1. α-cristobalite SiO2(101) at a hydroxyl coverage of 4.9 nm⁻² (one OH per silanol Si), reaction O-H* + Ti(OEt)4 → O-Ti(OEt)3* + EtOH (first ligand exchange), 1.63 nm² cell: HSE06-D3(BJ)//r2SCAN+rVV10 calculated thin-slab band gap including surface states before the reaction 7.75 eV, position of the slab's highest filled level on the vacuum scale prior to the reaction step -9.20 eV, lowest unoccupied eigenvalue of the slab prior to the step (E_vac = 0) -1.44 eV, calculated band gap Eg of the thin slab with surface states at the transition-state geometry 5.53 eV, calculated band gap of the thin slab after the reaction step (surface states included, any gas-phase product removed) 5.44 eV, E_HOMO − E_vac of the slab after the reaction step with any gaseous product removed -7.54 eV
2. Si(100)-(2×1), with one H on each dimer atom, etch step (*Si)2(*SiH)CH + F2(g) → (*Si)(*SiH)CHF + *SiF (F2 breaking the C-Si back bond; C in place of the reacting Si atom), 1.18 nm² cell: HSE06-D3(BJ)//r2SCAN+rVV10 (remark: its k-points omit Γ, so the gap may be too wide) calculated band gap of the thin slab before the reaction step, including surface states 2.08 eV, vacuum-referenced highest occupied eigenvalue of the slab prior to the step -5.45 eV, vacuum-referenced lowest unoccupied eigenvalue of the slab prior to the step -3.37 eV, calculated band gap Eg of the thin slab after reaction (surface states included, any gas-phase product removed) 2.28 eV, E_HOMO − E_vac of the slab (after the step, any gaseous product desorbed) -5.75 eV, E_LUMO − E_vac of the slab (after the step, any gaseous product desorbed) -3.47 eV
3. amorphous Si3N4 surface with 4.3 F/nm² and 4.3 NH/nm², etch step (*N)3SiF + H(g) → (*N)2SiF• + *NH (H• breaking the Si-N back bond, from the N side), at a site with one Si that starts bonded to F at 1.58, N at 1.73, N at 1.77 and N at 1.80 Å, whose 1.73 Å bond breaks, 1.16 nm² cell: r2SCAN+rVV10 (remark: one patch of a glass that a learned potential made; one site of one small amorphous model; the surface is metastable, as it has a lower form) calculated band gap of the thin slab before the reaction step, including surface states 4.04 eV
4. Ge(111), with one H on each top Ge atom, etch step (*Ge)SiF3 + HF(g) + H2O(g) → *GeH + H2O(g) + SiF4(g) (HF breaking the last Si-Ge back bond, with H2O as the proton's relay), 1.25 nm² cell: r2SCAN+rVV10 (remark: its k-points omit Γ, so the gap may be too wide) calculated band gap of the thin slab before the reaction step, including surface states 1.49 eV
5. (2×1)-reconstructed Si0.5Ge0.5(100) surface with each dimer atom terminated by one hydrogen atom, etch step (*GeH)(*Si)2SiH + Cl2(g) → (*Si)2SiHCl + *GeHCl (Cl2 breaking the Si-Ge dimer bond), at the Si that starts bonded to H at 1.49, Si at 2.35, Si at 2.36 and Ge at 2.46 Å, whose 2.46 Å bond breaks, 1.22 nm² cell: HSE06-D3(BJ)//r2SCAN+rVV10 (remark: its k-points omit Γ, so the gap may be too wide; one random arrangement of the alloy; the molecule's second half may instead land elsewhere or escape) calculated E_gap (thin slab, incl. surface states, products adsorbed) 2.12 eV